Simulation summary

Task: estimate the HSE06 hybrid DFT result for rhombohedral YH2Cl [R-3m, No. 166].
Answer: theoretical least direct gap 2.68 eV

Q: What does r2SCAN+D3 give for CaF2·5H2O [P1]?
A: The theoretical least direct gap is 6.58 eV.

Q: What does HSE06 hybrid DFT give for monoclinic NbOCl2 [P2/c, No. 13]?
A: The theoretical least direct gap is 1.96 eV.

Task: estimate the HSE06 hybrid DFT result for tetragonal K2PdBr5 [P4/mcc, No. 124].
Answer: theoretical least direct gap 0.95 eV

Task: estimate the HSE06 hybrid DFT result for hexagonal NaBeAs [P-6m2, No. 187].
Answer: theoretical least direct gap 1.97 eV

Task: estimate the HSE06 hybrid DFT result for cubic Cs2LuAuBr6 [Fm-3m, No. 225].
Answer: theoretical least direct gap 3.21 eV, density 5.22 g/cm³ and energy above competing phases 88 meV/atom

Q: What does r2SCAN meta-GGA give for TiP2O6 [R-3]?
A: The theoretical least direct gap is 2.75 eV.

Q: What does r2SCAN+rVV10 give for RbSc2SbSe5 [P21/m]?
A: The theoretical least direct gap is 0.89 eV.

Q: What does r2SCAN meta-GGA give for orthorhombic NaMn4AsSe3 [Pmm2, No. 25]?
A: The theoretical least direct gap is 1.32 eV.

Q: What does HSE06+D3 give for monoclinic Ba2Sn2TeSe3 [Pc, No. 7]?
A: The theoretical least direct gap is 1.82 eV and the density is 5.92 g/cm³.

Q: What does HSE06 hybrid DFT give for tetragonal NaAu2P [I41/amd, No. 141]?
A: The theoretical least direct gap is 1.75 eV.

Q: What does HSE06 hybrid DFT give for tetragonal GaTiTaO6 [P42nm, No. 102]?
A: The theoretical least direct gap is 3.56 eV, the density is 6.84 g/cm³ and the energy above competing phases is 34 meV/atom.

Task: estimate the r2SCANh result for tetragonal KNa2BN2 [I4/mmm, No. 139].
Answer: theoretical least direct gap 3.52 eV, density 2.28 g/cm³ and energy above competing phases -37 meV/atom

Task: estimate the HSE06 hybrid DFT result for Tl4BiO2F3 [P4/nmm].
Answer: theoretical least direct gap 2.16 eV

Q: What does r2SCANh give for rhombohedral Sc3AlO6 [R3, No. 146]?
A: The theoretical least direct gap is 6.03 eV and the density is 3.99 g/cm³.

Q: What does HSE06 hybrid DFT give for K3Li3As2 [R-3m]?
A: The theoretical least direct gap is 1.73 eV.